surface of amorphous InGaZnO4, initially clean, with HF adsorbed at an areal density of 3.4 nm⁻², reaction HF(g) → HF(surface, split or whole), 1.16 nm² cell
functional: RPBE//r2SCAN+rVV10
remark: not checked against measurements; a rebuilt layer, which a real surface needn't reach; one patch of a glass that a learned potential made
cumulative average reaction energy up to this coverage, starting from zero: -1.31 eV
mean energy change of the reaction on going from 1.7 nm⁻² to this coverage: -1.46 eV